## rhombohedral Bi2 O6 Zn1 Zr1 (R3), Bi-on-Zn antisite (BiZn), in the growth that favours it most
r2SCAN with HSE06 band edges results
remark: further charges may be stable
formation energy for E_F in the middle of the band gap: 0.15 eV

## AgZnPS4 (Pna21), Co on Zn's site
r2SCAN with HSE06 band edges results
remark: further charges may be stable
N_unpaired (q = +1): 4
N_unpaired (q = 0): 3
N_unpaired (q = -1): 2